Computed values

Within DFT-r2SCAN, Pu₃UBa₄O₁₂ [C2/m, No. 12] is found to have a net magnetic moment μ of 0.00 Bohr magnetons per atom.

Ga₂Pb₃Cl₈ [C2/m, No. 12] was studied in r2SCAN+rVV10, where its lead 6s occupation number per atom equals 2.0, its VBM-referenced center of mass of the occupied Pb 6s partial DOS equals -6.90 eV, its lead 6p occupation number per atom equals 1.2, its gallium 4s occupation number per atom equals 1.9, its VBM-referenced center of mass of the occupied Ga 4s partial DOS equals -2.91 eV and its gallium 4p occupation number per atom equals 0.8.

Within DFT-r2SCAN, RuGaSr₂O₆ [Fm3̄m, No. 225] is found to have a net magnetic moment μ of 0.00 Bohr magnetons per atom.

Within r2SCAN+rVV10, Au₂Ca₃Sb₂ [C2/m, No. 12] is found to have an elastic stiffness C11 of 94.5 GPa, an elastic stiffness C12 of 40.6 GPa, an elastic stiffness C13 of 39.8 GPa, an elastic stiffness C22 of 96.8 GPa, an elastic stiffness C23 of 33.1 GPa and an elastic stiffness C33 of 86.7 GPa.